Hg5S3Se2 [R3m] by MACE-MPA-0 (machine-learned potential) → formation energy -0.16 eV atom⁻¹
orthorhombic TiCoSi [Pnma] by PET-OMat-S (machine-learned potential) → formation energy -0.82 eV atom⁻¹
ZrO2 [Pca21] by SevenNet-l3i5 (machine-learned potential) → formation energy -3.32 eV atom⁻¹; vs observed: ZrO2 (phase not stated): formation enthalpy -1100 kJ/mol (293 K)
Ca2TiNbO6 [P4/mmm] by SevenNet-0 (machine-learned potential) → formation energy -2.89 eV atom⁻¹
Ni2STe [Cm] by PBEsol → formation energy -0.30 eV atom⁻¹
orthorhombic Ba2YCo4O8 [Cmmm] by PBE → formation energy -1.76 eV atom⁻¹
orthorhombic MgZn3F8 [Immm] by PBE → formation energy -2.61 eV atom⁻¹
orthorhombic Zr3AlN [Cmcm] by PET-OMat-S (machine-learned potential) → formation energy -1.02 eV atom⁻¹
CeOTe [F-43m] by PBEsol → formation energy -1.19 eV atom⁻¹
trigonal Ni4Cu5Sn3 [P3m1] by LDA → formation energy -0.11 eV atom⁻¹
orthorhombic W4GeSi7 [Amm2] by PBEsol → formation energy -0.39 eV atom⁻¹
orthorhombic KLaTi2O6 [Amm2] by PBE (remark: doubtful) → formation energy -3.07 eV atom⁻¹
HfSnS4 [Imma] by LAK (remark: doubtful: it includes the strain energy of another functional's geometry) → formation energy -1.12 eV atom⁻¹
PtPdTe2S2 [P2/m] by LAK (remark: doubtful: it includes the strain energy of another functional's geometry) → formation energy -0.34 eV atom⁻¹
rhombohedral CuBiC2O6 [R-3] by PBE+D3(BJ) (remark: doubtful: it includes the strain energy of another functional's geometry) → formation energy -1.15 eV atom⁻¹
MnP-type NiSi [Pnma] by r²SCAN+rVV10 (remark: doubtful: it includes the strain energy of another functional's geometry) → formation energy -0.49 eV atom⁻¹; vs observed: formation enthalpy -20.6 kcal/mol (298 K)
hexagonal Co2MoVP4 [P-6m2] by r2SCAN (remark: doubtful: it includes the strain energy of another functional's geometry) → formation energy -0.63 eV atom⁻¹
MoWO4 [Cmmm] by PBEsol → formation energy -2.01 eV atom⁻¹
trigonal KNaSi7 [P3m1] by PET-OMat-S (machine-learned potential) → formation energy 0.23 eV atom⁻¹
monoclinic Cu2InScO4 [P2/m] by r2SCAN → formation energy -1.97 eV atom⁻¹
tetragonal Sr2HfRuO6 [I4/m] by PBEsol → formation energy -2.71 eV atom⁻¹
monoclinic SnSi3C4 [Cm] by PBE (remark: doubtful: it includes the strain energy of another functional's geometry) → formation energy 0.12 eV atom⁻¹
HfZr3S8 [P-43m] by LDA → formation energy -1.64 eV atom⁻¹
trigonal Cs4Au6S5 [P31m] by PBE (remark: doubtful: it includes the strain energy of another functional's geometry) → formation energy -0.69 eV atom⁻¹
trigonal Hg2Zn2S3Se [P3m1] by PET-OMat-S (machine-learned potential) → formation energy -0.42 eV atom⁻¹
monoclinic RuPtPd2Si4 [Pm] by BLYP → formation energy -0.43 eV atom⁻¹
rhombohedral Sc3YBN5 [R3m] by RPBE (remark: doubtful: it includes the strain energy of another functional's geometry) → formation energy -0.90 eV atom⁻¹
CuAlPt2F12 [P-1] by WC (remark: doubtful: it includes the strain energy of another functional's geometry) → formation energy -1.83 eV atom⁻¹
Al4PN2Sb [P3m1] by vdW-DF-cx (remark: doubtful: it includes the strain energy of another functional's geometry) → formation energy -0.60 eV atom⁻¹
monoclinic CdScS2Cl [P2/m] by r2SCAN (remark: doubtful: it includes the strain energy of another functional's geometry) → formation energy -1.35 eV atom⁻¹
SiO2 [P1] by PBEsol → formation energy -2.85 eV atom⁻¹; vs observed: SiO2 (alpha, P3121): formation enthalpy -910.94 kJ/mol, or -3.1471 eV/atom (298 K)
Li4SrSe2Br2 [P4/mmm] by SevenNet-0+D3(BJ) (machine-learned potential) → formation energy -1.56 eV atom⁻¹